DFT results

formula & symmetry & system & functional & remark & result \\
\hline
Rb3TaTe4 & I-43m & +3.6% biaxial strain in the (001) plane & HSE06 & - & calculated minimum vertical band gap 2.101 eV; directional harmonic mean hole mass ⟨1/m$_{h}$*⟩⁻¹ 0.935 mₑ; E(ε) − E(0) 9.104 meV atom⁻¹; half-trace of the in-plane stress tensor (compression negative) 0.812 GPa \\
C$_{14}$H$_{8}$Se$_{2}$ & P2$_{1}$/c, No. 14 & - & mBEEF & doubtful & directional harmonic mean hole mass ⟨1/m$_{h}$*⟩⁻¹ 3.404 mₑ \\